Compound	Case	Functional	Remark	Change in enthalpy on reaction, ΔH, at 298 K [eV]
reaction MoO2F2(g) + 2 NH3(g) → Mo(s) + N2(g) + 2 H2O(g) + 2 HF(g)	-	CCSD(T) with measured sublimation enthalpies	-	0.10
the reaction Rh(Me-amd)(CO)2(g) + 2 (CH3)2NNH2(g) → Rh(s) + 2 CH3NCH2(g) + 4 HCN(g) + 2 CO(g) + 11/2 H2(g)	Me-amd: N,N'-dimethylacetamidinate	ωB97M(2) with measured sublimation enthalpies	the same calculation in ωB97M-V missed its lab check	5.97
the reaction Ru(tmm)(CO)3(g) + 11/3 O3(g) → Ru(s) + 4 CO2(g) + 3 CO(g) + 3 H2O(g)	tmm: trimethylenemethane	CCSD(T) with measured sublimation enthalpies	-	-28.83
the reaction Nb(N(CH3)2)5(g) + 2 SiH3CH3(g) → NbSi2(s) + 5 CH3NCH2(g) + 9/2 H2(g) + 2 CH4(g)	-	ωB97M(2) with measured sublimation enthalpies and rev-vdW-DF2's formation energy of the solid	the same calculation in ωB97M-V missed its lab check	3.16
the reaction Ir(acac)(CO)2(g) + SiH2Cl2(g) → IrSi(s) + CH3C(O)CHCCH2(g) + 1/2 CO2(g) + 3/2 CO(g) + 2 HCl(g) + 1/2 H2O(g)	acac: acetylacetonate	ωB97M(2) with measured sublimation enthalpies and rev-vdW-DF2's formation energy of the solid	the same calculation in ωB97M-V missed its lab check	2.85
reaction Co(CO)3(NO)(g) + SiHCl3(g) + 7/2 H2(g) → CoSi(s) + 3 CO(g) + 3 HCl(g) + NH3(g) + H2O(g)	-	ωB97M(2) with measured sublimation enthalpies and rev-vdW-DF2's formation energy of the solid	the same calculation in ωB97M-V missed its lab check	1.34
the reaction Ni(CO)4(g) + 2 SiH3CH3(g) → NiSi2(s) + 4 CO(g) + 2 H2(g) + 2 CH4(g)	-	ωB97M-V with measured sublimation enthalpies and rev-vdW-DF2's formation energy of the solid	this method missed its lab check	-0.96
the reaction Sc(Me-amd)3(g) + 3 Al(C2H5)3(g) → Al3Sc(s) + 3 CH3CHNCH3(g) + 9 C2H4(g) + 3 HCN(g) + 6 H2(g)	Me-amd: N,N'-dimethylacetamidinate	ωB97M-V with measured sublimation enthalpies and rev-vdW-DF2's formation energy of the solid	this method missed its lab check	14.76
reaction IrH(CO)4(g) + 9/2 H2O2(g) → Ir(s) + 4 CO2(g) + 5 H2O(g)	-	CCSD(T) with measured sublimation enthalpies	-	-16.18
reaction Ni(dmap)2(g) + SiH4(g) → NiSi(s) + 2 CH3N(CH3)CH2C(CH3)O(g) + 3 H2(g)	dmap: 1-dimethylamino-2-propoxide	CCSD(T) with measured sublimation enthalpies and rev-vdW-DF2's formation energy of the solid	-	0.15
the reaction PtCl2(CO)2(g) + 2 SiH4(g) → PtSi(s) + SiCl2(g) + 2 CO(g) + 4 H2(g)	-	CCSD(T) with measured sublimation enthalpies and rev-vdW-DF2's formation energy of the solid	-	-1.43
the reaction TiCl4(g) + SiCl4(g) + 4 H2(g) → TiSi(s) + 8 HCl(g)	-	ωB97M-V with measured sublimation enthalpies and rev-vdW-DF2's formation energy of the solid	this method missed its lab check	5.15
the reaction 3/2 [RhCl3]2(g) + 7 SiH4(g) → Rh3Si4(s) + 3 SiHCl3(g) + 25/2 H2(g)	-	CCSD(T) with measured sublimation enthalpies and rev-vdW-DF2's formation energy of the solid	-	-20.72
reaction Ta(CH3)3Cl2(g) + 7 SiH4(g) → TaSi2(s) + 3 SiH3CH3(g) + 2 SiH3Cl(g) + 13/2 H2(g)	-	ωB97M-V with measured sublimation enthalpies and rev-vdW-DF2's formation energy of the solid	this method missed its lab check	-3.83
reaction MoH2Cp2(g) + Si2H6(g) → MoSi2(s) + CpH(g) + 5/2 C2H2(g) + 7/2 H2(g)	-	CCSD(T) with measured sublimation enthalpies and rev-vdW-DF2's formation energy of the solid	-	2.35
reaction 3 Ir(acac)(CO)2(g) + 5 SiH3CH3(g) → Ir3Si5(s) + 3 CH3C(O)CHCCH2(g) + C2H4(g) + 9 CO(g) + 29/2 H2(g)	acac: acetylacetonate	ωB97M(2) with measured sublimation enthalpies and rev-vdW-DF2's formation energy of the solid	the same calculation in ωB97M-V missed its lab check	11.08